First-principles data

Calculations on an O atom (bonded to 1 In, 1 Ga and 1 Zn; 3.70 Å from the defect) at interstitial H (charge +1; as a hydroxyl; nearest metals Ga at 2.2 Å, Zn at 2.3 Å, Zn at 2.4 Å, In at 3.1 Å and Ga at 3.1 Å) in underdense amorphous InGaZnO<sub>4</sub> of density 4.75 g/cm³ with r2SCAN (remark: such values missed their lab check; a learned potential made the glass; includes a lasting rearrangement of the glass) yield a ¹⁷O C_Q of 5.53 MHz and a quadrupolar asymmetry parameter η<sub>Q</sub> of 0.27.